Formula, Space group, Theory, Theoretical E_gap [eV]
Ba-Sr-Pt compound BaSrPt, I4mm, HISS, 0.00